Simulation summary

[hybrid DFT (HSE06)] interstitial F near the interface of amorphous HfO2 on amorphous InGaZn4O7, 4.6 Å into the amorphous HfO2 from interface 1, bonded to 2 Hf at charge +1, bonded to 3 Hf at charge -1 (remark: one site in one model; a metastable level; includes a wider rearrangement of the stack; this method missed its lab check): E(0/-1) − E_V, with E_V of amorphous InGaZn₄O₇ = 1.25 eV, depth of the (0/-1) defect level below the conduction band edge of amorphous InGaZn₄O₇ = 1.23 eV, E(0/-1) − E_V, with E_V of amorphous HfO₂ = 1.08 eV, depth of the (0/-1) defect level below the conduction band edge of amorphous HfO₂ = 4.47 eV